Simulation summary

We ran GGA-PBEsol on the (100) facet of orthorhombic ZnSiN2 (t_film = 5.2 Å) and found that its mean distance to the nearest neighbour is 1.719 Å, its distance between the film's outermost nuclei is 3.652 Å and its shortest distance between two atoms is 1.654 Å.
When a 2D form of trigonal Pd3P2S8 (space group P-3m1) (2 layers thick) is calculated with r²SCAN+D3(BJ), the mean distance to the nearest neighbour is 2.099 Å, the height between the outermost atoms is 15.96 Å and the mean spacing of the layers is 7.304 Å.
We ran GGA-PBEsol on the (11-20) facet of trigonal GaInAsSb (space group P3m1) (t_film = 6.5 Å) and found that its mean distance to the nearest neighbour is 2.541 Å, its distance between the film's outermost nuclei is 4.835 Å and its shortest distance between two atoms is 2.425 Å.
We ran GGA-PBEsol on the (110) facet of cubic ScN (t_film = 4.7 Å) and found that its mean distance to the nearest neighbour is 2.178 Å, its distance between the film's outermost nuclei is 3.030 Å and its shortest distance between two atoms is 2.168 Å.
When the (010) surface of Ba2LaNbO6 (space group C2/m) (9.2 Å film) is calculated with GGA-PBE, the mean distance to the nearest neighbour is 2.171 Å, the distance between the film's outermost nuclei is 8.654 Å and the shortest distance between two atoms is 1.859 Å.
When the (11-20) facet of KNO3-III (t_film = 11.0 Å) is calculated with r²SCAN, the mean distance to the nearest neighbour is 1.559 Å, the distance between the film's outermost nuclei is 9.760 Å and the shortest distance between two atoms is 1.257 Å.
When a sheet of beta-GaS (space group P63/mmc) (3 layers) is calculated with PBE+D3(BJ), the mean distance to the nearest neighbour is 2.356 Å, the height between the outermost atoms is 20.19 Å and the mean spacing of the layers is 7.761 Å.
When the (010) surface of BaNCSCl (space group P21/m) (6.9 Å film) is calculated with GGA-PBEsol, the mean distance to the nearest neighbour is 1.962 Å, the distance between the film's outermost nuclei is 5.175 Å and the shortest distance between two atoms is 1.181 Å.
When the (100) facet of monoclinic CoCu4 (space group C2/m) (t_film = 14.6 Å) is calculated with GGA-PBEsol, the mean distance to the nearest neighbour is 2.462 Å, the distance between the film's outermost nuclei is 13.66 Å and the shortest distance between two atoms is 2.441 Å.
When the (10-10) facet of rhombohedral CoAl (space group R-3m) (t_film = 5.4 Å) is calculated with GGA-PBEsol, the mean distance to the nearest neighbour is 2.377 Å, the distance between the film's outermost nuclei is 4.665 Å and the shortest distance between two atoms is 2.327 Å.
We ran GGA-PBEsol on the (100) facet of tetragonal Ga2AlNAs2 (space group I-4m2) (t_film = 5.6 Å) and found that its mean distance to the nearest neighbour is 2.194 Å, its distance between the film's outermost nuclei is 4.577 Å and its shortest distance between two atoms is 1.928 Å.
When the (010) facet of monoclinic BiSbSTe2 (space group Cm) (t_film = 8.4 Å) is calculated with GGA-PBEsol, the mean distance to the nearest neighbour is 2.698 Å, the distance between the film's outermost nuclei is 6.684 Å and the shortest distance between two atoms is 2.419 Å.
When a (100) film of PdNiGe2 (about 9 Å thick (on the ordered crystal's own axes), with Co for the outermost Ni) is calculated with GGA-PBEsol, the mean distance to the nearest neighbour is 2.356 Å, the height between the outermost atoms is 6.946 Å and the distance from a replaced site to the nearest atom of the rest of the film is 2.261 Å.
We ran GGA-PBEsol on the (010) facet of monoclinic GaAlS3 (space group C2/m) (t_film = 7.2 Å) and found that its mean distance to the nearest neighbour is 2.258 Å, its distance between the film's outermost nuclei is 5.908 Å and its shortest distance between two atoms is 2.182 Å.
When the (10-10) facet of trigonal PbSn2SSe2 (space group P-3m1) (t_film = 7.3 Å) is calculated with GGA-PBEsol, the mean distance to the nearest neighbour is 2.735 Å, the distance between the film's outermost nuclei is 6.585 Å and the shortest distance between two atoms is 2.626 Å.
When a 2D form of rhombohedral In2TeSe (space group R3m) (3 layers thick) is calculated with r²SCAN+D3(BJ), the mean distance to the nearest neighbour is 2.742 Å, the height between the outermost atoms is 22.77 Å and the mean spacing of the layers is 8.674 Å.
When the (010) facet of orthorhombic TiWAsP (space group Imm2) (t_film = 6.6 Å) is calculated with GGA-PBEsol, the mean distance to the nearest neighbour is 2.434 Å, the distance between the film's outermost nuclei is 5.437 Å and the shortest distance between two atoms is 2.321 Å.
We ran GGA-PBE on the (11-20) facet of rhombohedral Ga3Al2P5 (space group R3m) (t_film = 7.8 Å) and found that its mean distance to the nearest neighbour is 2.353 Å, its distance between the film's outermost nuclei is 6.285 Å and its shortest distance between two atoms is 2.335 Å.
We ran GGA-PBE on the (110) facet of β-Ga2O3 (space group C2/m) (t_film = 12.0 Å) (remark: doubtful: the cells may differ in a second way, such as a distortion that only some of them made, so their differences needn't come from the stated change) and found that its mean distance to the nearest neighbour is 1.858 Å and its shortest distance between two atoms is 1.815 Å.
We ran r²SCAN on the (11-20) facet of rhombohedral InGaZnO4 (space group R3m) (t_film = 8.2 Å) and found that its mean distance to the nearest neighbour is 1.940 Å, its distance between the film's outermost nuclei is 6.809 Å and its shortest distance between two atoms is 1.841 Å.
We ran GGA-PBE on the (100) surface of InB2Sb3 (space group Imm2) (7.9 Å film) and found that its mean distance to the nearest neighbour is 2.373 Å, its distance between the film's outermost nuclei is 6.753 Å and its shortest distance between two atoms is 2.257 Å.
When a 2D form of Mo2Te3Se is calculated with GGA-PBEsol, the mean distance to the nearest neighbour is 2.629 Å, the height between the outermost atoms is 3.908 Å, the lattice constant a is 3.322 Å, the lattice constant b is 6.281 Å, the mean distance from Te to its 3 nearest neighbours is 2.761 Å and the mean distance from Se to its 3 nearest neighbours is 2.503 Å.
When the (11-20) facet of trigonal Ni2AuInBi (space group P3m1) (t_film = 8.7 Å) is calculated with GGA-PBEsol, the mean distance to the nearest neighbour is 2.591 Å, the distance between the film's outermost nuclei is 7.005 Å and the shortest distance between two atoms is 2.544 Å.
We ran GGA-PBEsol on the (001) facet of cubic MnS2 (space group Fd-3m) (t_film = 9.3 Å) and found that its mean distance to the nearest neighbour is 2.243 Å, its distance between the film's outermost nuclei is 6.912 Å and its shortest distance between two atoms is 2.175 Å.
When a film, in (10-10) orientation, of InN (approximately 12 Å thick, with Al on the outermost In sites) is calculated with GGA-PBEsol, the mean distance to the nearest neighbour is 2.020 Å, the height between the outermost atoms is 9.525 Å and the distance from a replaced site to the nearest atom of the rest of the film is 1.786 Å.
We ran GGA-PBEsol on the (100) facet of Cu2Sb-type MnAlGe (space group P4/nmm) (t_film = 9.6 Å) and found that its mean distance to the nearest neighbour is 2.472 Å, its distance between the film's outermost nuclei is 7.991 Å and its shortest distance between two atoms is 2.429 Å.
We ran GGA-PBE on the (010) facet of orthorhombic SnGeO4 (space group Cmmm) (t_film = 6.6 Å) and found that its mean distance to the nearest neighbour is 1.946 Å, its distance between the film's outermost nuclei is 6.098 Å and its shortest distance between two atoms is 1.855 Å.
We ran GGA-PBEsol on the (110) facet of tetragonal Ta2WRu (space group P4/mmm) (t_film = 4.5 Å) and found that its mean distance to the nearest neighbour is 2.576 Å, its distance between the film's outermost nuclei is 2.153 Å and its shortest distance between two atoms is 2.560 Å.
When the (10-10) facet of trigonal CoCu3Sn4 (space group P-3m1) (t_film = 10.4 Å) is calculated with GGA-PBEsol, the mean distance to the nearest neighbour is 2.549 Å, the distance between the film's outermost nuclei is 9.113 Å and the shortest distance between two atoms is 2.480 Å.
We ran GGA-PBE on the (110) surface of AgPb (space group Pm-3m) (7.8 Å film) and found that its mean distance to the nearest neighbour is 3.122 Å, its distance between the film's outermost nuclei is 5.311 Å and its shortest distance between two atoms is 3.069 Å.
When a 2D form of trigonal SnPt3S8 (space group P-3m1) (2 layers thick) is calculated with PBE+D3(BJ), the mean distance to the nearest neighbour is 2.412 Å, the height between the outermost atoms is 7.672 Å and the mean spacing of the layers is 5.045 Å.
When the (111) facet of fcc Al (t_film = 11.6 Å) is calculated with GGA-PBEsol, the mean distance to the nearest neighbour is 2.842 Å, the distance between the film's outermost nuclei is 9.396 Å and the shortest distance between two atoms is 2.842 Å.